DFT results

PBEsol+DMFT at 600 K with a fixed double counting, paramagnetic gives TaTl3S4 (#217) (on the r2SCAN+rVV10 structure) a computed electronic band gap of 2.80 eV. As measured, it has a band gap of 2.6 eV.

evGW0 predicts that cadmium germanium phosphide chalcopyrite (on the r2SCAN structure) has a computed electronic band gap of 1.73 eV. Measurements on it find a band gap of 1.8 eV (0 K).